First-principles data

r2SCAN on HSE06 geometries predicts that the vacancy–zinc complex (V_Al–Zn_Al) in AlN (charge 0, spin 1, about Cs symmetry, nucleus: Al with 4 N at 1.87 to 1.88 Å, 3.82 Å from the atom with the most spin, mean of 2 alike) (remark: the ground state is unsure; may be spin-contaminated; the isotropic part lacks core polarization) has an isotropic ²⁷Al hyperfine coupling a of -14.5 MHz and an axial ²⁷Al hyperfine coupling b (A∥ = a + 2b) of 0.52 MHz.
HSE06 predicts that the carbon–carbon complex (C_O–C_O) in corundum (Al2O3) (charge 0, spin 1, about C1 symmetry, nucleus: Al with 5 O at 1.86 to 2.06 Å, 3.28 Å from the atom with the most spin) (remark: the isotropic part lacks core polarization) has an isotropic ²⁷Al hyperfine coupling a of 30.5 MHz and an axial ²⁷Al hyperfine coupling b (A∥ = a + 2b) of 4.08 MHz.